With r²SCAN, we obtain for La2Co3Si (space group R-3m) a magnitude of C$_Q$(Co) of 39.7 MHz, a highest Co NQR frequency of 8.25 MHz, a zz component of the Si electric-field-gradient tensor in its principal axis system of -0.34 ×10²¹ V/m² and a quadrupole asymmetry parameter for silicon of 0.57.
Calculations on BaMg$_2$Zn$_2$Sn$_2$ intermetallic (space group R$\bar{3}$m) with r²SCAN yield a magnitude of C$_Q$(Mg) of 0.599 MHz, a highest Mg NQR frequency of 0.180 MHz, a zz component of the Zn electric-field-gradient tensor in its principal axis system of -1.40 ×10²¹ V/m², a quadrupole asymmetry parameter for zinc of 0.00, a magnitude of C$_Q$(Zn) of 4.13 MHz and a highest Zn NQR frequency of 1.24 MHz.
With r²SCAN, we obtain for Ba$_2$Sr$_5$CaRh intermetallic (space group I4mm) a magnitude of C$_Q$(Ca) of 1.74 MHz, a highest Ca NQR frequency of 0.374 MHz, a zz component of the Rh electric-field-gradient tensor in its principal axis system of 0.36 ×10²¹ V/m² and a quadrupole asymmetry parameter for rhodium of 0.00.
Calculations on CuInGa$_3$ intermetallic (space group P2$_1$/m) with r²SCAN yield a magnitude of C$_Q$(In) of 139 MHz and a highest In NQR frequency of 22.6 MHz.
With r²SCAN, we obtain for ScMoRh$_6$ intermetallic (space group P4/mmm) a magnitude of C$_Q$(Mo) of 0.073 MHz and a highest Mo NQR frequency of 0.022 MHz.
With r2SCAN+rVV10, we obtain for NaOsH$_2$Cl$_8$ (space group C2/m) a magnitude of C$_Q$(H) of 0.150 MHz and a highest H NQR frequency of 0.114 MHz.
Calculations on ThCoSi$_3$ (thorium cobalt silicide) (space group I4mm) with r²SCAN yield a magnitude of C$_Q$(Co) of 11.0 MHz and a highest Co NQR frequency of 2.35 MHz.
Calculations on Ca2GaBiP (space group P21/m) with r2SCAN+rVV10 yield a magnitude of C$_Q$(Bi) of 384 MHz, a highest Bi NQR frequency of 64.0 MHz, a zz component of the P electric-field-gradient tensor in its principal axis system of 5.22 ×10²¹ V/m² and a quadrupole asymmetry parameter for phosphorus of 0.40.
With r²SCAN, we obtain for Sc$_3$GaN (scandium gallium nitride) (space group Cmcm) a magnitude of C$_Q$(N) of 0.138 MHz and a highest N NQR frequency of 0.128 MHz.
Calculations on BaMg$_2$AgZn intermetallic (space group I4mm) with r²SCAN yield a magnitude of C$_Q$(Zn) of 6.55 MHz and a highest Zn NQR frequency of 1.97 MHz.
Calculations on Sr$_2$La$_6$Cu$_3$TiO$_{16}$ (space group Cmmm) with r2SCAN+U yield a magnitude of C$_Q$(Ti) of 34.9 MHz and a highest Ti NQR frequency of 7.47 MHz.
Calculations on RuIBr$_2$ (space group Amm2) with r2SCAN+rVV10 yield a magnitude of C$_Q$(I) of 1149 MHz and a highest I NQR frequency of 344 MHz.
With r²SCAN, we obtain for CaCu4P3 (space group P4/mmm) a magnitude of C$_Q$(Cu) of 5.66 MHz and a highest Cu NQR frequency of 3.26 MHz.
Calculations on Ca3SbP (space group R3c) with r2SCAN+rVV10 yield a magnitude of C$_Q$(Sb) of 63.7 MHz, a highest Sb NQR frequency of 19.1 MHz, a zz component of the P electric-field-gradient tensor in its principal axis system of -0.25 ×10²¹ V/m² and a quadrupole asymmetry parameter for phosphorus of 0.00.
With r2SCAN+U, we obtain for Cs$_2$LaNp$_3$O$_{12}$ (cesium lanthanum neptunium oxide) (space group C2/m) a magnitude of C$_Q$(La) of 74.3 MHz and a highest La NQR frequency of 15.9 MHz.
With r²SCAN, we obtain for BaPtPuO$_6$ (barium platinum plutonium oxide) (space group P$\bar{3}$1c) a magnitude of C$_Q$(O) of 6.67 MHz and a highest O NQR frequency of 1.89 MHz.
Calculations on Rb$_3$LiCu$_2$F$_9$ (rubidium lithium copper fluoride) (space group P$\bar{3}$m1) with r²SCAN yield a magnitude of C$_Q$(Cu) of 71.4 MHz and a highest Cu NQR frequency of 35.7 MHz.
With r2SCAN+rVV10, we obtain for RbK2Sn2Cl7 (space group Imm2) a magnitude of C$_Q$(K) of 2.54 MHz, a highest K NQR frequency of 1.38 MHz, a zz component of the Sn electric-field-gradient tensor in its principal axis system of -12.7 ×10²¹ V/m² and a quadrupole asymmetry parameter for tin of 0.34.
Calculations on NbMoSi (niobium molybdenum silicide) (space group Pnma) with r²SCAN yield a magnitude of C$_Q$(Mo) of 2.56 MHz, a highest Mo NQR frequency of 0.718 MHz, a zz component of the Si electric-field-gradient tensor in its principal axis system of -1.87 ×10²¹ V/m² and a quadrupole asymmetry parameter for silicon of 0.33.
With r2SCAN+U, we obtain for Na$_2$NiCl$_2$F$_2$ (space group C2/m) a magnitude of C$_Q$(Ni) of 31.0 MHz, a highest Ni NQR frequency of 15.5 MHz, a zz component of the Cl electric-field-gradient tensor in its principal axis system of -7.38 ×10²¹ V/m², a quadrupole asymmetry parameter for chlorine of 0.27, a magnitude of C$_Q$(Cl) of 14.6 MHz and a highest Cl NQR frequency of 7.38 MHz.
Calculations on Pd$_5$CuAs (palladium copper arsenide) (space group P4/mmm) with r²SCAN yield a magnitude of C$_Q$(As) of 5.20 MHz and a highest As NQR frequency of 2.60 MHz.
Calculations on Sr2MnRhO6 (space group I4/m) with r2SCAN+U yield a magnitude of C$_Q$(Mn) of 5.19 MHz, a highest Mn NQR frequency of 1.56 MHz, a zz component of the Rh electric-field-gradient tensor in its principal axis system of 0.81 ×10²¹ V/m² and a quadrupole asymmetry parameter for rhodium of 0.00.
With r²SCAN, we obtain for Li$_2$RuCdH$_6$ (lithium ruthenium cadmium hydride) (space group Cm) a magnitude of C$_Q$(Ru) of 89.3 MHz, a highest Ru NQR frequency of 23.8 MHz, a zz component of the Cd electric-field-gradient tensor in its principal axis system of -29.6 ×10²¹ V/m² and a quadrupole asymmetry parameter for cadmium of 0.26.
With r2SCAN+rVV10, we obtain for CsLiPbCl$_4$ (cesium lithium lead chloride) (space group P2$_1$/m) a magnitude of C$_Q$(Li) of 0.045 MHz, a highest Li NQR frequency of 0.023 MHz, a zz component of the Pb electric-field-gradient tensor in its principal axis system of 12.9 ×10²¹ V/m² and a quadrupole asymmetry parameter for lead of 0.92.